DFT-r2SCAN run on CuTiP metallic glass (atomic ratio Cu:Ti:P = 64:13:23) (remark: a learned potential made the glass; the alloy has partly unmixed; not converged) finished: absolute Seebeck coefficient at 300 K = -2.3 uV/K